compound  space group  functional  shear modulus [GPa]  Young's modulus [GPa]
Sc24Mg8B32F3  P3m1  r2SCAN meta-GGA  82  198
monoclinic Li3GeTeSe2  P2_1/c  r2SCAN+rVV10  12  30